crystal & space group & theory & remark & net spin moment [μ_B/atom] \\
\hline
Br4Na2Pd & No. 12 & r2SCAN+rVV10 & - & 0.00 \\
AuNaTe & No. 67 & r2SCAN+rVV10 & - & 0.00 \\
CHf2S MAX phase & No. 194 & DFT-r2SCAN & - & 0.00 \\
BH4Li & No. 198 & DFT-r2SCAN & - & 0.00 \\
parkerite-type Bi2Ni3Se2 & - & DFT-r2SCAN & - & 0.00 \\
YIrC & P42/mmc & DFT-r2SCAN & the magnetic order is undecided & 0.04 \\
Na5Sb2 & No. 166 & DFT-r2SCAN & - & 0.11 \\
TlErP2Se6 & P21 & r2SCAN+rVV10 & 4f moments left out & 0.00 \\
SrPtTl2 & Cmcm & DFT-r2SCAN & - & 0.00 \\
CdH7ReSr & No. 44 & DFT-r2SCAN & - & 0.00 \\
KNa2Al3F12 & C2/m & DFT-r2SCAN & - & 0.00 \\
LiNb2Se4 & R-3m & r2SCAN+rVV10 & - & 0.00 \\
CsF2NbO2 & No. 157 & DFT-r2SCAN & - & 0.00 \\
AuBeHf & No. 189 & DFT-r2SCAN & - & 0.00 \\
Ca2N2Ni & No. 139 & DFT-r2SCAN & - & 0.00 \\
Au3Y & No. 59 & DFT-r2SCAN & - & 0.00 \\
CaPPt & No. 109 & DFT-PBEsol & - & 0.00 \\
tetragonal LiO2Y & No. 141 & r2SCAN+rVV10 & - & 0.00 \\
N4OTi5 & No. 139 & DFT-r2SCAN & - & 0.00 \\
Ba2O6TeTl & No. 225 & DFT-r2SCAN & - & 0.00 \\
tetradymite (Bi2Te2S) & R-3m & r2SCAN+rVV10 & - & 0.00 \\
GeI6PbTl2 & No. 146 & optB86b-vdW & - & 0.00 \\
PRhY & No. 187 & DFT-PBEsol & - & 0.00 \\
LiYS2 & I41/amd & DFT-r2SCAN & - & 0.00 \\
NiAs-type ScTe & P63/mmc & DFT-PBEsol & - & 0.00 \\
C2Mo3 & No. 71 & r2SCAN+rVV10 & - & 0.00 \\
Rh2YZn3 & No. 65 & DFT-r2SCAN & - & 0.00 \\
KO6SrTa2 & No. 123 & r2SCAN+rVV10 & - & 0.00 \\
Br2I2SeSn3 & No. 164 & r2SCAN+rVV10 & - & 0.00 \\
Rb2Te3Zn & No. 12 & r2SCAN+rVV10 & - & 0.00 \\
Cr3K4MgO12 & No. 147 & DFT-r2SCAN & - & 0.00 \\
I3RhTe6 & No. 167 & r2SCAN+D4 & - & 0.00 \\